First-principles data

SiOCH, modeled as methylated amorphous SiO₂ with 2.8 Si-CH₃ and 1.4 OH per nm², reaction [C4H10O3P]* + Ru(tmm)(CO)3 → [C4H10O3P]Ru(tmm)(CO)2* + CO (Ru(tmm)(CO)3 = tricarbonyl(trimethylenemethane)ruthenium) at a full inhibitor layer of butylphosphonic acid (bound by BuPO3H2 + OH* → PC4H10O3* + H2O; 0.7 per nm²), lateral cell area 1.45 nm², under 10 Pa of gas by transition-state theory on HSE06-D3(BJ)//r2SCAN+rVV10 (remark: not checked against measurements; an unconfirmed saddle; one patch of a glass that a learned potential made; the slab may have a lower form; with estimated vibrations) => log10(k/s⁻¹) from the adsorbed state at 250 °C -5.6